formation of cyclo[C(CHCH)CCCHCH]* and H* from cyclo[C(CHCH2)CCCHCH]* on the Ru(10-15) facet was studied in optB88-vdW//rev-vdW-DF2 (remark: the same calculation in rev-vdW-DF2 missed its lab check), where its activation barrier from the adsorbed reactant equals 0.69 eV.
Within optB88-vdW//rev-vdW-DF2, *CH2CHCH2O → *CH2CHCH2 + *O over Co(0001) (remark: the same calculation in rev-vdW-DF2 missed its lab check) is found to have an activation barrier from the adsorbed reactant of 0.45 eV.
Within r²SCAN+rVV10//rev-vdW-DF2, *CH3CHCH2 → *CH2CHCH2 + *H over Ir(211) (remark: the same calculation in rev-vdW-DF2 missed its lab check) is found to have an activation barrier from the adsorbed reactant of 0.08 eV and an energy of the transition state relative to the gas-phase reactant of -2.20 eV.
the splitting of adsorbed CH3CH2CH2CH3 into adsorbed CH3CH2CH2CH2 and one hydrogen adatom on the silicon-terminated (10-11) plane of hexagonal MoSi2 was studied in optB88-vdW//rev-vdW-DF2 (remark: the same calculation in rev-vdW-DF2 missed its lab check), where its activation barrier from the adsorbed reactant equals 1.62 eV and its energy of the transition state relative to the gas-phase reactant equals 1.12 eV.
the reaction Al(iPr-amd)(C2H5)* → Al(iPr-amd)* + C2H5* on Al-terminated θ-CuAl2(001) (iPr-amd: N,N'-diisopropylacetamidinate) was studied in RPBE//rev-vdW-DF2 (remark: the saddle has no imaginary mode on a rigid slab), where its activation barrier from the adsorbed reactant equals 0.99 eV.
Within optB88-vdW//rev-vdW-DF2, the reaction SiH2CH3* → SiHCH3* + H* on Si-terminated tetragonal WSi2(112) (remark: the same calculation in rev-vdW-DF2 missed its lab check; the saddle has no imaginary mode on a rigid slab) is found to have an activation barrier from the adsorbed reactant of 0.35 eV.
Within optB88-vdW//rev-vdW-DF2, Si(CH3)(OH)* → SiCH3* + OH* on W(110) (remark: the same calculation in rev-vdW-DF2 missed its lab check) is found to have an activation barrier from the adsorbed reactant of 0.18 eV.
Within RPBE//rev-vdW-DF2, the reaction ScI3* → ScI2* + I* on Sc/Si-terminated ScSi(010) (axes c < a < b) is found to have an activation barrier from the adsorbed reactant of 0.58 eV and an energy of the transition state relative to the gas-phase reactant of -2.31 eV.
the reaction Ta(Cp)* → Ta* + (Cp)* on Al-terminated Al3Ta(110) was studied in optB88-vdW//rev-vdW-DF2 (remark: the same calculation in rev-vdW-DF2 missed its lab check), where its activation barrier from the adsorbed reactant equals 2.51 eV.
Pt(CH3)2(CO)2* ⟶ Pt(CH2)(CH3)(CO)2* + H* at the Si-terminated (011) facet of PtSi (lattice constants b < a < c) was studied in RPBE//rev-vdW-DF2 (remark: the barrier may be too low, as DFT didn't follow the whole path; it probably has a faster way to split), where its activation barrier from the adsorbed reactant equals 0.82 eV and its energy of the transition state relative to the gas-phase reactant equals 0.62 eV.
Within RPBE//rev-vdW-DF2, *Mo(OH) → *MoO + *H over Mo(110) is found to have an activation barrier from the adsorbed reactant of 0.81 eV.
the reaction AlH2(iPr-amd)* → AlH2* + iPr-amd* on Al/Co-terminated CoAl(110) (iPr-amd: N,N'-diisopropylacetamidinate) was studied in r²SCAN+rVV10//rev-vdW-DF2 (remark: the same calculation in rev-vdW-DF2 missed its lab check; only an estimate, as no saddle converged; the slab's lower magnetic state isn't used; further bonds break past the saddle), where its activation barrier from the adsorbed reactant equals 3.73 eV and its energy of the transition state relative to the gas-phase reactant equals -0.73 eV.